A neutral vacancy on the F sublattice (site 2 of 3) in Ag1 F6 Fe1 K1 (C2) (27-atom cell, from the pure elements) was studied in DFT (PBEsol), where its formation energy equals 2.2 eV.

Within DFT (PBEsol), a neutral vacancy on the I sublattice (next to 3 K, 2 Na and 1 Tl) in I4 K2 Na1 Tl1 (P2/m) (32-atom cell, from the pure elements) is found to have a formation energy of 3.4 eV.

Within DFT-LDA, a neutral vacancy on the Zn sublattice (site 3 of 3) in S2 Se3 Te1 Zn6 (P-4m2) (24-atom cell, from the pure elements) (remark: doubtful: it includes the strain energy of another functional's geometry) is found to have a formation energy of 3.6 eV.

Within HSE06 hybrid DFT, neutral Y on the Ga site in Ga2 Mg1 Y2 (P4/mbm) (30-atom cell, from the pure elements) (remark: doubtful: it includes the strain energy of another functional's geometry) is found to have a formation energy of 2.5 eV.

A neutral vacancy on the Al sublattice in Al1 Mo1 O6 Sr2 (Fm-3m) (40-atom cell, from the pure elements) was studied in DFT (PBEsol) (remark: doubtful), where its formation energy equals 5.2 eV.

A neutral vacancy on the S sublattice (site 4 of 6) in Cd5 Pb1 S6 (Pm) (24-atom cell, from the pure elements) was studied in DFT (PBEsol), where its formation energy equals 2.8 eV.

Within r2SCAN meta-GGA, a neutral Mg vacancy in MgZnO2 (P63mc) (32-atom cell, from the pure elements) is found to have a formation energy of 8.7 eV.

Within rev-vdW-DF2, a neutral Pt vacancy (next to 2 Mg, 8 Pt and 2 Sn) in MgPt6Sn (P4/mmm) (32-atom cell, from the pure elements) (remark: doubtful: it includes the strain energy of another functional's geometry) is found to have a formation energy of 1.3 eV.